First-principles data

Crystal & Symmetry & Case & Functional & Result & experiment \\
\hline
TiNi14Si & Amm2 & (100) surface & r2SCAN & r2SCAN-calculated energy of nondissociative adsorption of NH3 -0.62 eV & - \\
monoclinic Co2GeNaO8Pt & C2/m, #12 & - & r2SCAN & density 5.54 g/cm3; energy relative to competing phases 39 meV/atom; cohesive energy per atom 4.60 eV per atom; electronic density of states at the Fermi level N(EF) 0.11 per eV per atom & - \\
orthorhombic Cu2SSe2Si & Cmc2_1, #36 & - & the study of doping limits (r2SCAN, against HSE06's band edges) & E_pin(p-type) − E_VBM -0.51 eV; n-type pinning energy below the CBM 1.04 eV & - \\
trigonal AsGeNi2O7Tl & P-3, #147 & (0001) facet & r2SCAN+U+rVV10 & surface energy per unit area 0.2 J/m² & - \\
triclinic Ag2MoO5 & P-1, #2 & - & r2SCAN+U & density 5.70 g/cm3; energy relative to competing phases 43 meV/atom; electronic density of states at the Fermi level N(EF) 0.10 per eV per atom & - \\
rhombohedral Ba4Bi3KSr3Te3 & R3, #146 & - & r2SCAN+rVV10 & atomic volume 39 Å³/atom & - \\
Cd2Zr3O8 & C2/m & - & r2SCAN & net magnetization 0.0 μB/atom & - \\
orthorhombic HgLi2Se4Sn & Pmn2_1, #31 & - & r2SCAN+rVV10 & net magnetization 0.0 μB/atom & - \\
monoclinic zinc tin phosphide & Cm, #8 & - & DD-RSH-CAM with spin-orbit coupling & calculated energy gap 1.1 eV & ZnSnP2 (chalcopyrite, I-42d): band gap 1.45 eV \\
tetragonal BiISr2 & I4_1/amd, #141 & - & r2SCAN+rVV10 & density 5.37 g/cm3; energy relative to competing phases -6 meV/atom; cohesive energy per atom 3.45 eV per atom & - \\
orthorhombic B4Cr2V & Immm, #71 & - & r2SCAN & bulk elastic modulus 224 GPa & - \\
HfNb9C2P7SBr & R3m & - & r2SCAN+D4 & exfoliation energy normalised by in-plane area 31.0 meV/Å^2; exfoliation energy excluding the vdW contribution 16.9 meV/Å^2 & - \\
In2Ga3AlAs6 & P1 & (1-10) surface & r2SCAN+rVV10 & surface energy per unit area 0.8 J/m² & - \\
Ca3TeSeS & P63mc & - & r2SCAN+rVV10 & ΔEf -2.2 eV per atom & - \\
Ca5Pd2Au & I4/mcm & - & r2SCAN & modulus of elasticity in shear 15 GPa; modulus of elasticity 39 GPa & - \\
rhombohedral Pd3S2Sn2 & R-3m, #166 & - & r2SCAN & ΔEf -0.4 eV per atom & - \\